Crystal & Symmetry & System & Functional & Remark & Result \\
\hline
tetragonal Cd2(CN2)S & P-4m2 & wavelength: 389, thickness: 2000, diameter: 50, bias: 3, gap: HSE06, bands: semilocal & a photodiode's simulation (drift-diffusion, with HSE06's gap and AMSET on r2SCAN's bands) & - & PD bandwidth 1.33 GHz; quantum efficiency at a wavelength of 389 nm 84 %; bandwidth-efficiency product 1.12 GHz; saturation photocurrent density 188.4 A/cm² \\
monoclinic RuAs4 & C2/c & wavelength: 980, thickness: 1000, diameter: 20, bias: 1, gap: HSE06, bands: hse06 & a photodiode's simulation (drift-diffusion, with HSE06's gap and carriers and r2SCAN+rVV10's spectrum) & for evenly absorbed light, since the calculation absorbs none & PD bandwidth 21.43 GHz; saturation photocurrent density 2932.5 A/cm² \\
KCaH3 & Pnma & wavelength: 193, thickness: 2000, diameter: 80, bias: 5, gap: HSE06, bands: semilocal & a photodiode's simulation (drift-diffusion, with HSE06's gap and AMSET on r2SCAN's bands) & - & PD bandwidth 2.72 GHz; quantum efficiency at a wavelength of 193 nm 100 %; bandwidth-efficiency product 2.72 GHz; saturation photocurrent density 229.6 A/cm² \\
tetragonal Cs2MgH2F2 & I4/mmm & wavelength: 248, thickness: 2000, diameter: 50, bias: 3, gap: HSE06, bands: semilocal & a photodiode's simulation (drift-diffusion, with HSE06's gap and AMSET on r2SCAN's bands) & - & PD bandwidth 0.61 GHz; quantum efficiency at a wavelength of 248 nm 85 %; bandwidth-efficiency product 0.52 GHz; saturation photocurrent density 144.8 A/cm² \\
tetragonal CaCeP2 & I41/amd & wavelength: 850, thickness: 1500, diameter: 20, bias: 2, gap: HSE06, bands: hse06 & a photodiode's simulation (drift-diffusion, with HSE06's gap and carriers and r2SCAN's spectrum) & - & PD bandwidth 3.07 GHz; quantum efficiency at a wavelength of 850 nm 100 %; bandwidth-efficiency product 3.07 GHz; saturation photocurrent density 363.7 A/cm² \\
K2NiF4-type barium orthostannate & - & wavelength: 248, thickness: 2000, diameter: 50, bias: 3, gap: HSE06, bands: semilocal & a photodiode's simulation (drift-diffusion, with HSE06's gap and AMSET on r2SCAN's bands) & - & PD bandwidth 3.37 GHz; quantum efficiency at a wavelength of 248 nm 100 %; bandwidth-efficiency product 3.37 GHz; saturation photocurrent density 481.6 A/cm² \\
orthorhombic RuTeSe & Pmn21 & wavelength: 670, thickness: 2500, diameter: 30, bias: 5, gap: HSE06, bands: semilocal & a photodiode's simulation (drift-diffusion, with HSE06's gap and AMSET on r2SCAN's bands) & - & PD bandwidth 4.98 GHz; quantum efficiency at a wavelength of 670 nm 100 %; bandwidth-efficiency product 4.97 GHz; saturation photocurrent density 774.2 A/cm² \\
monoclinic ordered CdGeAs0.5P1.5 & C2 & wavelength: 670, thickness: 2000, diameter: 20, bias: 3, gap: HSE06, bands: semilocal & a photodiode's simulation (drift-diffusion, with HSE06's gap and AMSET on r2SCAN's bands) & - & PD bandwidth 37.65 GHz; quantum efficiency at a wavelength of 670 nm 100 %; bandwidth-efficiency product 37.59 GHz; saturation photocurrent density 4336.8 A/cm² \\
Cd2GeSiAs4 & I-4 & wavelength: 850, thickness: 800, diameter: 10, bias: 2.8, gap: HSE06, bands: hse06 & a photodiode's simulation (drift-diffusion, with HSE06's gap and carriers and r2SCAN+rVV10's spectrum) & - & PD bandwidth 79.50 GHz; quantum efficiency at a wavelength of 850 nm 87 %; bandwidth-efficiency product 69.08 GHz; saturation photocurrent density 32117.6 A/cm² \\